Computed values

compound  space group  system  functional  remark  result
Au  Im-3m  -  PBE  -  average vF 16.90 10⁵ m/s
Mg₆SiSn₂(001) slab  Immm, orthorhombic  slab thickness = 7.0 Å  PBEsol  -  surface energy per unit area 0.76 J/m2
simple cubic Ge  -  neutral N at an interstitial site, pure-element reservoirs, 32-atom supercell  RPBE  doubtful: it includes the strain energy of another functional's geometry  defect formation energy 3.29 eV
MgScAlO4  R3m  (11-20) surface, 8.1 Å film  PBE  -  VBM depth below vacuum 5.59 eV
Fe₃Ni₂(101̄1) slab  R3̄m, rhombohedral  slab thickness = 9.9 Å  PBEsol  -  density of states within about 0.2 eV of the Fermi energy 1.206 states/eV per atom; spin polarization around the Fermi energy -73.28 %; maximum atom-resolved spin moment 2.822 Bohr magnetons
HfTiZr2O8  P-1  -  PBE  doubtful: it includes the strain energy of another functional's geometry  ΔHf -3.29 eV/atom
Sc₃AlIn₂N₆  P31m, trigonal  neutral native N interstitial, 36-atom simulation cell  RPBE  -  net magnetic moment of the simulation cell (spin only) 1 Bohr magnetons; maximum atom-resolved spin moment 0.287 Bohr magnetons
MgS₂(112̄0) slab  R3̄m, rhombohedral  slab thickness = 9.8 Å  PBEsol  -  VBM depth below vacuum 4.98 eV
SnGe(101̄0) slab  P6₃mc, hexagonal  slab thickness 11.2 Å, H-passivated  PET-OMAD-S (machine-learned potential)  -  E_surf with the bulk solid and H₂ molecules as reference states 0.361 J/m2
YBa2Cu3O7  Pmmm  N substituting for O (site 2 of 4), 7.14% N  r2SCAN  doubtful: the average over energy may be far from the value at the Fermi level itself, and can even change the other way  density of states within about 0.4 eV of the Fermi energy 0.340 states/eV per atom
TaCrN2  P-6  -  PBE  -  magnetic moment 0.28 μ_B/atom
Cs₂PdPt₂Se₄(110) slab  Fmmm, orthorhombic  slab thickness = 11.4 Å  PBEsol  -  work function 4.07 eV
B2 TiFe  -  Pt dopant on a Fe site, substitution level 1/16  r2SCAN  doubtful  density of states within about 0.4 eV of the Fermi energy 0.407 states/eV per atom
tetragonal WSi₂(110) slab  I4/mmm, tetragonal  slab thickness = 6.8 Å  PBEsol  -  mean distance to the closest neighbouring atom 2.531 angstrom; distance between the top and bottom atomic planes of the slab 4.622 angstrom; minimum distance between any two atoms 2.499 angstrom
NbAs(110) slab  I4₁md, tetragonal  slab thickness = 6.1 Å  PBE  doubtful: it includes the strain energy of another functional's geometry  surface energy per unit area 1.78 J/m2
In2SeS  Cm  -  optB88-vdW  -  theoretical band-gap energy 0.47 eV